Computed values

- diamond-cubic Ge, palladium at a substitutional site, uncharged: PBEsol (remark: rough, as its electronic state depends on the k-points) palladium–germanium distance for the 4 closest germanium neighbors 2.39 Å